{"formula": "TaCl5 + CH3CH2OH → Ta(CH3CH2O)Cl4 + HCl protolysis transition state in the gas phase", "case": "singlet pathway", "xc": "ωB97X-D3(BJ)", "distance between the Ta and Cl atoms of the bond being broken [angstrom]": 2.70, "Mayer bond order of the breaking Ta–Cl bond": 0.46, "distance between the H and O atoms of the bond being broken [angstrom]": 1.39, "Mayer bond order of the breaking H–O bond": 0.24, "incipient Ta–O bond distance [angstrom]": 1.98, "Mayer bond order (MBO) of the Ta–O bond being formed": 0.83}
{"formula": "beta-gallium oxide", "sg": "C2/m", "case": "K dopant on a Ga site, charge +1, spin 3/2, on the Ga site with 4 O at a mean 1.84 Å, about C1 symmetry, nucleus: Ga with 6 O at 1.88 to 2.11 Å, 5.07 Å from the atom with the most spin", "xc": "HSE06", "remark": "a lower, rearranged state exists; the isotropic part lacks core polarization", "gallium-69 contact hyperfine constant [MHz]": -32.5, "axial hyperfine coupling constant b of ⁶⁹Ga (with A∥ = a + 2b) [MHz]": -0.58}
{"formula": "α-cristobalite SiO2(101) surface with 4.9 single silanol groups per nm²", "case": "C atom (in C4H11GaN2; bonded to 3 H and N; one of 3 alike) of the adsorbed product of the step O-Ga(NMe2)2* + H → O-Ga(NMe2)(NMeCH2)* + H2 (earlier: Ga(NMe2)3 monomer binds at O-H and loses NMe2 as HNMe2), surface coverage 0.61 nm⁻²", "xc": "r2SCAN ΔSCF on r2SCAN+rVV10 geometries", "remark": "its lab check passed, but had no case like this; the product may have lower forms", "BE(C 1s) relative to E_vac of the surface prior to adsorption (single-line experimental calibration) [eV]": 291.47}
{"formula": "Ni3Si", "sg": "Pm-3m", "case": "K on Si's site", "xc": "RPBE on r2SCAN geometries", "remark": "not checked against measurements", "defect formation energy of dissolved K, chemical potentials fixed by bulk K and bulk Si [eV]": 6.65}
{"formula": "the reaction AlH2Cl* → AlHCl* + H* on Al-terminated D023-ZrAl3(110)", "xc": "harmonic transition-state theory on RPBE//rev-vdW-DF2", "log10 of the forward rate coefficient in s⁻¹ at 200 °C": 10.1, "log10 of the forward rate coefficient in s⁻¹ at 300 °C": 10.7, "log10 of the forward rate coefficient in s⁻¹ at 400 °C": 11.2, "log10 of the reverse rate coefficient in s⁻¹ per surface site at 300 °C, for unit coverages of the reacting species": 11.7, "log10 of the reactive sticking coefficient at 300 °C": 0.0}
{"formula": "gaseous SiCl2I", "case": "name: dichloroiodosilyl radical", "xc": "binary-encounter-Bethe (BEB) theory on G0W0 levels//ωB97X-D3(BJ)", "remark": "not checked against measurements", "10 eV total electron ionisation (EI) cross-section [Å²]": 0.123, "12 eV total electron ionisation (EI) cross-section [Å²]": 0.895, "15 eV total electron ionisation (EI) cross-section [Å²]": 3.20, "20 eV total electron ionisation (EI) cross-section [Å²]": 7.12, "30 eV total electron ionisation (EI) cross-section [Å²]": 11.9, "50 eV total electron ionisation (EI) cross-section [Å²]": 15.0}
{"formula": "a single Pd adatom on Si(111), with one H on each top Si atom", "xc": "transition-state theory on rev-vdW-DF2 with r2SCAN+rVV10's prefactor", "remark": "the same calculation in r2SCAN+rVV10 missed its lab check on barriers; the adatom is metastable, as it's lower once it enters or rearranges the surface; it lies within the top layers, so is no ordinary adatom; the saddle lies beneath the surface", "rate constant k_hop(25 °C) per path, easiest direction [s⁻¹]": 9.6e+09, "rate constant k_hop(100 °C) per path, easiest direction [s⁻¹]": 2.9e+10, "rate constant k_hop(250 °C) per path, easiest direction [s⁻¹]": 1e+11}
{"formula": "non-crystalline LaAlO3", "case": "reaction La-O + CH3OH → La-OCH3 + H-O of one molecule with one La-O bond, site: one bond selected for low TS energy, length: 2.45 Å, attacked La neighbours: 7 O, leaving O neighbours: 1 Al + 2 La, angles to the bond at O: 96°, 122°", "xc": "PBE0-D3(BJ) on r2SCAN+rVV10 geometries", "remark": "the same calculation in r2SCAN+rVV10 missed its lab check on reaction energies; a learned potential made the glass; other bonds change too; the search is unsure in glasses with a metal; the molecule falls apart with no barrier; the attacked bond doesn't fully break; includes a lasting rearrangement of the glass", "E(product) − E(empty glass) − E(free molecule) [eV]": -0.28}
{"formula": "HfO2", "sg": "Pca21", "case": "Si on Hf's site next to a vacancy of O, charge -1, spin 1/2, on the O site with 3 Hf at a mean 2.10 Å, about C1 symmetry, nucleus: O with 1 Si at 1.74 Å and 2 Hf at 2.07 to 2.20 Å, 1.74 Å from the atom with the most spin", "xc": "PBEsol on HSE06 geometries", "remark": "the electron may be partly the host's own", "¹⁷O A_iso [MHz]": -3.87, "A_dip(¹⁷O) (A∥ = A_iso + 2A_dip) [MHz]": -4.14, "¹⁷O nuclear quadrupole coupling e²Qq/h [MHz]": -3.35, "spin density integrated over the atom's Voronoi cell [electrons]": 0.040}
{"formula": "aqueous conversion of [Cd(C2H8N2)2(H2O)2]²⁺ (octahedral, singlet, ligand bound by 4 amine N) to [Cd(C2H8N2)2(H2O)]²⁺ (square pyramidal, singlet, ligand bound by 4 amine N)", "case": "balanced by liquid water; ligand, in any protonation state: ethylenediamine", "xc": "ωB97M-V/SMD//B3LYP-D4 with 12 explicit outer waters and a learned potential's vibrations", "remark": "not checked against measurements; unsure by about 10 kJ/mol", "standard Gibbs energy difference (products − reactants) at 25 °C [kJ/mol]": 7.0}
{"formula": "rutile SnO2", "sg": "P42/mnm", "case": "Ir on Sn's site, in its lowest form at each charge", "xc": "r²SCAN", "remark": "not checked against measurements", "trace of the relaxation volume tensor for q = +1, EF at the VBM [Å³]": -4.9, "defect relaxation volume in charge state +1 at EF = E_CBM [Å³]": 3.7}
{"formula": "gaseous Cu(Me-amd)2⁺", "case": "triplet, cation of: bis(N,N'-dimethylacetamidinato)copper", "xc": "ωB97M-V//ωB97X-D3(BJ)", "remark": "the singlet is spin-contaminated, so the true gap is probably about twice this; a ground state's spin is unsure", "E(singlet) − E(triplet) [eV]": 0.06}